HSE06 (VASP, on relaxed structures, arrangements: 3, mesh: 1, relaxer: hse06) gives As migration along Si³⁺–O–Si⁴⁺ in a-SiO₂ with an O vacancy (across bridge 4, Si–O–Si angle 119°, charge state +1) an energy change in the hop of 0.440 eV.